First-principles data

BaNa2GeSSe3 (space group Cmc21, No. 36) was studied in DFT-PBEsol, where its electron effective mass equals 0.46 m₀. Within DFT (r2SCAN), CaCdC2O6 (space group R-3, No. 148) is found to have a formation enthalpy of -1.99 eV/atom.